First-principles data

Li4FeN2 (Immm)
functional: HSE06 hybrid DFT
calculated band gap Eg: 0.00 eV

Sc4Ir7Sn6 (Im-3m)
functional: DFT (PBE)
ΔEf: -0.61 eV atom⁻¹

LaVO3 (Pnma)
functional: DFT (PBE)
ΔEf: -2.91 eV atom⁻¹

Pt3Au (R-3m)
functional: r²SCAN+rVV10
average volume per atom: 15.6 Å3/atom